DFT results

## SrCoF$_6$ (R-3m, rhombohedral)
r2SCAN+U results
formation energy: -2.76 eV per atom